Computed values

Al₂ZnSiN₄ in I-42m, temperature: 300, mass of: Zn, mass: 27.0 / Boltzmann equation in r²SCAN, with Zn's mass set to 27 / relative coherence contribution to the lattice thermal conductivity at 300 K (BTE, r2SCAN, one element's mass changed) 0.18 % / Γ_4ph/Γ_total of heat-carrying phonons at 300 K (r2SCAN, BTE, mass of one element changed) 2.2 % / phonon mean free path at 50% cumulative lattice thermal conductivity at 300 K (BTE, r2SCAN, one element's mass changed) 249.2 nm / a-axis lattice thermal conductivity κ_lat at 300 K with mass substitution on one element (r2SCAN, phonon BTE) 113.04 W/mK / κL along b at 300 K (r2SCAN, phonon BTE, modified mass for one element) 113.04 W/mK / phonon thermal conductivity in the c direction at 300 K from the BTE with r2SCAN force constants and one element assigned a different mass 120.09 W/mK
pyrochlore Pt₂Y₂O₇, temperature: 300, mass of: Y, mass: 138.9 / Boltzmann equation in r²SCAN, with Y's mass set to 138.9 / relative coherence contribution to the lattice thermal conductivity at 300 K (BTE, r2SCAN, one element's mass changed) 2.00 % / Γ_4ph/Γ_total of heat-carrying phonons at 300 K (r2SCAN, BTE, mass of one element changed) 5.0 % / phonon mean free path at 50% cumulative lattice thermal conductivity at 300 K (BTE, r2SCAN, one element's mass changed) 201.5 nm / a-axis lattice thermal conductivity κ_lat at 300 K with mass substitution on one element (r2SCAN, phonon BTE) 18.93 W/mK / κL along b at 300 K (r2SCAN, phonon BTE, modified mass for one element) 18.93 W/mK / phonon thermal conductivity in the c direction at 300 K from the BTE with r2SCAN force constants and one element assigned a different mass 18.93 W/mK
Lu₃O₄Br in Cmcm, temperature: 300, mass of: Lu, mass: 88.9 / Boltzmann equation in r²SCAN, with Lu's mass set to 88.9 / relative coherence contribution to the lattice thermal conductivity at 300 K (BTE, r2SCAN, one element's mass changed) 4.10 % / Γ_4ph/Γ_total of heat-carrying phonons at 300 K (r2SCAN, BTE, mass of one element changed) 8.5 % / phonon mean free path at 50% cumulative lattice thermal conductivity at 300 K (BTE, r2SCAN, one element's mass changed) 14.2 nm / a-axis lattice thermal conductivity κ_lat at 300 K with mass substitution on one element (r2SCAN, phonon BTE) 8.49 W/mK / κL along b at 300 K (r2SCAN, phonon BTE, modified mass for one element) 4.81 W/mK / phonon thermal conductivity in the c direction at 300 K from the BTE with r2SCAN force constants and one element assigned a different mass 7.47 W/mK
SnPdS in P2₁3, temperature: 300, mass of: S, mass: 55.0 / Boltzmann equation in r²SCAN+rVV10, with S's mass set to 55 / relative coherence contribution to the lattice thermal conductivity at 300 K (BTE, r2SCAN, one element's mass changed) 1.00 % / Γ_4ph/Γ_total of heat-carrying phonons at 300 K (r2SCAN, BTE, mass of one element changed) 4.0 % / phonon mean free path at 50% cumulative lattice thermal conductivity at 300 K (BTE, r2SCAN, one element's mass changed) 98.1 nm / a-axis lattice thermal conductivity κ_lat at 300 K with mass substitution on one element (r2SCAN, phonon BTE) 10.70 W/mK / κL along b at 300 K (r2SCAN, phonon BTE, modified mass for one element) 10.70 W/mK / phonon thermal conductivity in the c direction at 300 K from the BTE with r2SCAN force constants and one element assigned a different mass 10.70 W/mK
Al₂MgO₄ spinel in Fd-3m, temperature: 300, mass of: Al, mass: 58.9 / Boltzmann equation in r²SCAN, with Al's mass set to 58.9 / relative coherence contribution to the lattice thermal conductivity at 300 K (BTE, r2SCAN, one element's mass changed) 2.97 % / Γ_4ph/Γ_total of heat-carrying phonons at 300 K (r2SCAN, BTE, mass of one element changed) 2.2 % / phonon mean free path at 50% cumulative lattice thermal conductivity at 300 K (BTE, r2SCAN, one element's mass changed) 141.9 nm / a-axis lattice thermal conductivity κ_lat at 300 K with mass substitution on one element (r2SCAN, phonon BTE) 30.47 W/mK / κL along b at 300 K (r2SCAN, phonon BTE, modified mass for one element) 30.47 W/mK / phonon thermal conductivity in the c direction at 300 K from the BTE with r2SCAN force constants and one element assigned a different mass 30.47 W/mK
HfPt₃O₈ in P2/m, temperature: 300, mass of: O, mass: 40.0 / Boltzmann equation in r²SCAN, with O's mass set to 40 / relative coherence contribution to the lattice thermal conductivity at 300 K (BTE, r2SCAN, one element's mass changed) 0.59 % / Γ_4ph/Γ_total of heat-carrying phonons at 300 K (r2SCAN, BTE, mass of one element changed) 4.5 % / phonon mean free path at 50% cumulative lattice thermal conductivity at 300 K (BTE, r2SCAN, one element's mass changed) 80.0 nm / a-axis lattice thermal conductivity κ_lat at 300 K with mass substitution on one element (r2SCAN, phonon BTE) 9.90 W/mK / κL along b at 300 K (r2SCAN, phonon BTE, modified mass for one element) 53.41 W/mK / phonon thermal conductivity in the c direction at 300 K from the BTE with r2SCAN force constants and one element assigned a different mass 20.08 W/mK
Al₂SeO₆ in P-31m, temperature: 300, mass of: Al, mass: 13.5 / Boltzmann equation in r²SCAN, with Al's mass set to 13.5 / relative coherence contribution to the lattice thermal conductivity at 300 K (BTE, r2SCAN, one element's mass changed) 1.31 % / Γ_4ph/Γ_total of heat-carrying phonons at 300 K (r2SCAN, BTE, mass of one element changed) 2.1 % / phonon mean free path at 50% cumulative lattice thermal conductivity at 300 K (BTE, r2SCAN, one element's mass changed) 46.6 nm / a-axis lattice thermal conductivity κ_lat at 300 K with mass substitution on one element (r2SCAN, phonon BTE) 32.93 W/mK / κL along b at 300 K (r2SCAN, phonon BTE, modified mass for one element) 32.93 W/mK / phonon thermal conductivity in the c direction at 300 K from the BTE with r2SCAN force constants and one element assigned a different mass 48.46 W/mK
CaTeO₃ in Pnma, temperature: 300, mass of: Ca, mass: 200.0 / Boltzmann equation in r²SCAN, with Ca's mass set to 200 / relative coherence contribution to the lattice thermal conductivity at 300 K (BTE, r2SCAN, one element's mass changed) 5.23 % / Γ_4ph/Γ_total of heat-carrying phonons at 300 K (r2SCAN, BTE, mass of one element changed) 5.1 % / phonon mean free path at 50% cumulative lattice thermal conductivity at 300 K (BTE, r2SCAN, one element's mass changed) 27.4 nm / a-axis lattice thermal conductivity κ_lat at 300 K with mass substitution on one element (r2SCAN, phonon BTE) 3.93 W/mK / κL along b at 300 K (r2SCAN, phonon BTE, modified mass for one element) 4.98 W/mK / phonon thermal conductivity in the c direction at 300 K from the BTE with r2SCAN force constants and one element assigned a different mass 4.99 W/mK
HfGeO₄ in Cmmm, temperature: 300, grain: 20, mass of: Ge, mass: 118.7 / Boltzmann equation in r²SCAN, with Ge's mass set to 118.7 / relative coherence contribution to the lattice thermal conductivity at 300 K (BTE, r2SCAN, one element's mass changed) 1.00 % / Γ_4ph/Γ_total of heat-carrying phonons at 300 K (r2SCAN, BTE, mass of one element changed) 4.0 % / phonon mean free path at 50% cumulative lattice thermal conductivity at 300 K (BTE, r2SCAN, one element's mass changed) 45.3 nm / a-axis lattice thermal conductivity κ_lat at 300 K with mass substitution on one element (r2SCAN, phonon BTE) 15.63 W/mK / κL along b at 300 K (r2SCAN, phonon BTE, modified mass for one element) 20.69 W/mK / phonon thermal conductivity in the c direction at 300 K from the BTE with r2SCAN force constants and one element assigned a different mass 23.29 W/mK
NiGeS in P2₁3, temperature: 300, mass of: Ni, mass: 106.4 / Boltzmann equation in r²SCAN+rVV10, with Ni's mass set to 106.4 / relative coherence contribution to the lattice thermal conductivity at 300 K (BTE, r2SCAN, one element's mass changed) 1.00 % / Γ_4ph/Γ_total of heat-carrying phonons at 300 K (r2SCAN, BTE, mass of one element changed) 3.0 % / phonon mean free path at 50% cumulative lattice thermal conductivity at 300 K (BTE, r2SCAN, one element's mass changed) 151.2 nm / a-axis lattice thermal conductivity κ_lat at 300 K with mass substitution on one element (r2SCAN, phonon BTE) 21.00 W/mK / κL along b at 300 K (r2SCAN, phonon BTE, modified mass for one element) 21.00 W/mK / phonon thermal conductivity in the c direction at 300 K from the BTE with r2SCAN force constants and one element assigned a different mass 21.00 W/mK
GaSiCN in R3m, temperature: 300, mass of: Si, mass: 72.6 / Boltzmann equation in r²SCAN, with Si's mass set to 72.6 / relative coherence contribution to the lattice thermal conductivity at 300 K (BTE, r2SCAN, one element's mass changed) 0.00 % / Γ_4ph/Γ_total of heat-carrying phonons at 300 K (r2SCAN, BTE, mass of one element changed) 3.0 % / phonon mean free path at 50% cumulative lattice thermal conductivity at 300 K (BTE, r2SCAN, one element's mass changed) 270.2 nm / a-axis lattice thermal conductivity κ_lat at 300 K with mass substitution on one element (r2SCAN, phonon BTE) 199.35 W/mK / κL along b at 300 K (r2SCAN, phonon BTE, modified mass for one element) 199.35 W/mK / phonon thermal conductivity in the c direction at 300 K from the BTE with r2SCAN force constants and one element assigned a different mass 171.95 W/mK
Cs2Ba4Zn5Sn29 in R3, temperature: 300, mass of: Ba, mass: 39.0 / Boltzmann equation in r²SCAN+rVV10, with Ba's mass set to 39 / relative coherence contribution to the lattice thermal conductivity at 300 K (BTE, r2SCAN, one element's mass changed) 33.00 % / Γ_4ph/Γ_total of heat-carrying phonons at 300 K (r2SCAN, BTE, mass of one element changed) 22.0 % / phonon mean free path at 50% cumulative lattice thermal conductivity at 300 K (BTE, r2SCAN, one element's mass changed) 13.3 nm / a-axis lattice thermal conductivity κ_lat at 300 K with mass substitution on one element (r2SCAN, phonon BTE) 0.43 W/mK / κL along b at 300 K (r2SCAN, phonon BTE, modified mass for one element) 0.43 W/mK / phonon thermal conductivity in the c direction at 300 K from the BTE with r2SCAN force constants and one element assigned a different mass 0.42 W/mK